Computed values

HSE06 hybrid DFT run on C13H13Cl2CuN3OS (P-1, triclinic) finished: largest sphere-integrated Cu moment magnitude = 0.70 μ_B
r2SCAN+rVV10 run on In1 Mo3 Se3 (P6_3/m, hexagonal) finished: average volume of indium atoms by Bader partitioning = 26.5 Å³, average volume of molybdenum atoms by Bader partitioning = 14.4 Å³, average volume of selenium atoms by Bader partitioning = 27.9 Å³
r2SCAN meta-GGA run on As3 Au1 Ca2 Pd4 (P-4m2, tetragonal) finished: NN Pd–As separation = 2.37 Å, NN Pd–Au separation = 2.65 Å, NN Ca–Pd separation = 3.19 Å
r2SCAN meta-GGA run on Bi1 O8 Sc2 Te1 (Cmmm, orthorhombic) finished: modulus of rigidity = 82.2 GPa, modulus of elasticity = 213 GPa, Poisson's ratio (μ) = 0.29, density ρ = 6.08 g/cc, inverse volume compressibility = 169 GPa, universal anisotropic index = 1.4
r2SCAN meta-GGA run on Al1 Y2 Zn5 (Cmcm, orthorhombic) finished: imaginary part of the interband dielectric function at 0.5 eV = 101, imaginary part of the interband dielectric function at 0.75 eV = 46, imaginary part of the interband dielectric function at 1 eV = 32, imaginary part of the interband dielectric function at 1.25 eV = 28, imaginary part of the interband dielectric function at 1.5 eV = 25, imaginary part of the interband dielectric function at 2 eV = 14
r2SCAN meta-GGA run on In1 Mg2 O6 V1 (R3, rhombohedral) finished: density-of-states mass of conduction electrons = 5.8 m_e, conduction-band effective DOS at 300 K = 3.5e+20 per cm³, gap to the next-higher conduction band = 0.23 eV, effective mass of a hole (m*_h) = 2.2 m_e, m_dh* = 3.8 m_e, VB effective density of states at 300 K = 1.9e+20 per cm³
r2SCAN+rVV10 run on Er2 Pm1 Se6 Tl3 (C2/m, monoclinic) finished: splitting of the top two valence bands = 1.01 eV
r2SCAN meta-GGA run on Mn1 Rh3 Zn3 (R-3m, rhombohedral) finished: imaginary part of the interband dielectric function at 0.5 eV = 55, imaginary part of the interband dielectric function at 0.75 eV = 33, imaginary part of the interband dielectric function at 1 eV = 22, imaginary part of the interband dielectric function at 1.25 eV = 20, imaginary part of the interband dielectric function at 1.5 eV = 20, imaginary part of the interband dielectric function at 2 eV = 24